DFT results

* Sr$_3$SbAs in Pmmn: r2SCAN+rVV10 elastic constant C$_{44}$ 18.9 GPa, elastic constant C$_{55}$ 29.3 GPa, elastic constant C$_{66}$ 22.7 GPa
* SnCu$_2$Te$_3$ in Cc: DFT-HSE06 calculated lowest direct bandgap 0.32 eV, calculated energy gap including spin-orbit interaction 0.06 eV, calculated E$_g$^dir (with SOC) 0.10 eV
* Pd8Sb2As in C2/m: DFT-r2SCAN principal EFG component V$_{zz}$ at the Sb site 3.52 ×10²¹ V/m², Sb quadrupolar asymmetry parameter η$_Q$ 0.14, size of the Sb NMR quadrupolar coupling C$_Q$ 46.3 MHz, highest ν$_{NQR}$(Sb) 13.8 MHz, principal EFG component V$_{zz}$ at the As site -5.21 ×10²¹ V/m², As quadrupolar asymmetry parameter η$_Q$ 0.53
* Ba2ThI8 in C2/m: r2SCAN+rVV10 ΔH$_f$ -1.71 eV/atom
* In$_3$YTe$_6$ in P2$_1$/m: r2SCAN+rVV10 calculated energy gap 0.18 eV
* PuCe$_6$O$_{12}$ in R$\bar{3}$: r2SCAN+U mean net atomic charge of Ce from Bader analysis 2.25 e, mean net atomic charge of Pu from Bader analysis 2.42 e, mean net atomic charge of O from Bader analysis -1.32 e
* Au$_2$AgF$_8$ in C2: DFT-HSE06 largest sphere-integrated Ag moment magnitude 0.63 μB
* ZnPtO3 in R-3: DFT-r2SCAN effective mass of electrons 1.30 m₀
* CrF$_3$·2H$_2$O in P2$_1$/c: r2SCAN+U+rVV10 ΔH$_f$ -1.90 eV/atom
* Tl2ThTe3 in C2/m: r2SCAN+rVV10 ΔH$_f$ -0.93 eV/atom
* Ba6IrO2 in C2/m: r2SCAN+rVV10 shear modulus 6.4 GPa, E-modulus 16.2 GPa, Poisson's ratio 0.26, ρ$_{calc}$ 4.48 g cm⁻³, bulk modulus under hydrostatic loading 9.1 GPa, elastic anisotropy index Aᵁ 3.3
* PdIrHfMg in F$\bar{4}$3m: DFT-r2SCAN CIE 1976 lightness 72, a* 12, color parameter b* 11, chroma C* 16
* La3Nb2N5Se2 in I4/mmm: DFT-r2SCAN average QTAIM atomic volume of La 19.3 Å³, average QTAIM atomic volume of Nb 9.9 Å³, average QTAIM atomic volume of N 13.5 Å³, average QTAIM atomic volume of Se 29.4 Å³
* SnZnO$_2$ in C2/m: DFT-r2SCAN average QTAIM atomic volume of Zn 11.2 Å³, average QTAIM atomic volume of Sn 22.1 Å³, average QTAIM atomic volume of O 13.9 Å³
* Zn$_6$CuPdBa$_2$ in Fm$\bar{3}$m: DFT-r2SCAN Ba 5d projected DOS at the Fermi level (states/eV per Ba atom) 1.72, Pd 4d projected DOS at the Fermi level (states/eV per Pd atom) 0.21, Cu 3d projected DOS at the Fermi level (states/eV per Cu atom) 0.080, Zn 3d projected DOS at the Fermi level (states/eV per Zn atom) 0.008
* SnCo$_4$Sc in F$\bar{4}$3m: DFT-r2SCAN real part of the relative permittivity at 633 nm -8.5, imaginary part of the dielectric function at 633 nm 42